When Zn substituting for Ag in a sheet of Ag2TcBr6 (1 in 8) is calculated with HSE12s, the mean density of states in a window of roughly ±0.4 eV centred on EF is 0.395 states/eV per atom. When N substituting for O in BiGaO3 (space group R-3) (1 in 24) is calculated with DFT-r2SCAN, the cell length a is 5.142 Å, the lattice parameter c is 20.45 Å, the mean distance between the dopant and its 3 nearest neighbours is 2.043 Å and the per-atom volume change ΔV/V0 is 0.733 %.